Calculated properties

cubic Y2O3 (Ia-3), Al on Y's site, charge +1, spin 1/2, on the Y site with 6 O at a mean 2.28 Å, about C1 symmetry, nucleus: Y with 6 O at 2.21 to 2.35 Å, 2.32 Å from the atom with the most spin | DD-PBE0 on HSE06 geometries (remark: the isotropic part lacks core polarization) | ⁸⁹Y Fermi contact coupling a_iso 5.97 MHz | anisotropic ⁸⁹Y hyperfine parameter b (A∥ = a + 2b) -0.13 MHz